Calculated properties

Q: What does LAK on r²SCAN geometries give for a Zn atom (bonded to 4 O; 3.19 Å from the defect) at interstitial H (charge -1; as H on metal; nearest metals Zn at 1.6 Å, Zn at 2.0 Å, Zn at 3.2 Å, Ga at 3.2 Å and Zn at 3.5 Å) in amorphous ternary oxide containing gallium and zinc in a mole ratio of 1 to 1 (remark: such values missed their lab check; a learned potential made the glass; usually not the lowest form at this charge; the sign means little, as η is near 1)?
A: The quadrupole coupling C_Q of ⁶⁷Zn is 16.6 MHz.